When the reaction AlCl(AsH₃)(g) + e⁻ → Al(AsH₃)(g) + Cl⁻(g) is calculated with B2GP-PLYP-D3(BJ)//ωB97X-D3(BJ) (remark: not checked against measurements), the thermochemical threshold energy at 0 K is 1.51 eV.